ordered In0.5Ga0.5Se0.5S0.5(0001) (space group P-3m1, trigonal) by r2SCAN+rVV10 -> ionization energy 5.81 eV
InRh2Y2(001) (space group Immm, orthorhombic) by DFT (r2SCAN) -> work function 2.70 eV
Sn2Te3 (space group R-3m) by r2SCANh -> density 6.32 g/cm³, energy above competing phases 1 meV/atom
KCs2SbBr6(100) (space group Fm-3m, cubic) by r2SCAN+rVV10 (remark: perhaps lowered by a distortion) -> surface energy 0.23 J/m²